Simulation summary

When Li2BiO2(OH) (P21/m) is calculated with r²SCAN+D4, the volumetric mass density is 5.54 g/cc and the energy relative to competing phases is 24 meV atom⁻¹.

We ran r2SCAN on rhombohedral BaCaTi2O6 (R3, rhombohedral) and found that its volumetric mass density is 4.99 g/cc, its energy relative to competing phases is 44 meV atom⁻¹ and its cohesive energy (E_coh) is 6.44 eV atom⁻¹.

When hexagonal Cs2Mo3O9(TeO3) (P6_3, hexagonal) is calculated with r2SCAN, the volumetric mass density is 4.94 g/cc, the energy relative to competing phases is -12 meV atom⁻¹ and the cohesive energy (E_coh) is 5.07 eV atom⁻¹.

When Cu5SnSb3 (Imm2) is calculated with r²SCAN+rVV10, the volumetric mass density is 8.23 g/cc, the energy relative to competing phases is 78 meV atom⁻¹, the cohesive energy (E_coh) is 3.54 eV atom⁻¹ and the DOS at E_F is 0.38 per eV per atom.

We ran r²SCAN+rVV10 on cubic LiTl2YF6 (Fm-3m, cubic) and found that its volumetric mass density is 6.81 g/cc, its energy relative to competing phases is 54 meV atom⁻¹ and its cohesive energy (E_coh) is 4.76 eV atom⁻¹.

When tetragonal Nb2Au3Cd2 (I4/mmm, tetragonal) is calculated with r²SCAN+rVV10, the volumetric mass density is 12.98 g/cc, the energy relative to competing phases is 104 meV atom⁻¹, the cohesive energy (E_coh) is 4.05 eV atom⁻¹ and the DOS at E_F is 0.65 per eV per atom.

We ran r2SCAN on hexagonal DyIr2Be3 (P6/mmm, hexagonal) and found that its volumetric mass density is 11.52 g/cc and its DOS at E_F is 0.579 per eV per atom.

When orthorhombic Ga9As7S2Cl2 (Imm2, orthorhombic) is calculated with vdW-DF3-opt2, the volumetric mass density is 4.47 g/cc and the energy relative to competing phases is 17 meV atom⁻¹.

When tetragonal RbScF4 (P4/mmm, tetragonal) is calculated with r²SCAN+rVV10, the volumetric mass density is 3.23 g/cc and the cohesive energy (E_coh) is 5.31 eV atom⁻¹.

We ran r²SCAN+D4 on rhombohedral LiCd2BrCl4 (R3m, rhombohedral) and found that its volumetric mass density is 3.76 g/cc and its energy relative to competing phases is 35 meV atom⁻¹.

We ran r²SCAN+rVV10 on tetragonal silver tetrafluoroaurate (I4/mcm, tetragonal) and found that its volumetric mass density is 7.36 g/cc, its energy relative to competing phases is -80 meV atom⁻¹ and its cohesive energy (E_coh) is 3.05 eV atom⁻¹.

We ran r2SCAN on orthorhombic CaCoPt2Si2 (Cmmm, orthorhombic) and found that its volumetric mass density is 9.71 g/cc, its energy relative to competing phases is 53 meV atom⁻¹, its cohesive energy (E_coh) is 5.41 eV atom⁻¹ and its DOS at E_F is 0.35 per eV per atom.